| compound | space group | case | method | volume [Å3/atom] |
|---|---|---|---|---|
| GeAs2Te4 | R-3m, rhombohedral | - | LDA | 26.3 |
| LiHgBr3 | C2/m, monoclinic | biaxially strained by +1% in the (001) plane | rVV10 | 29.6 |
| MgCdSi2P4 | I-4, tetragonal | - | PBEsol | 20.8 |
| ordered CdS0.2Se0.8 | R3m, rhombohedral | - | r2SCANh | 28.0 |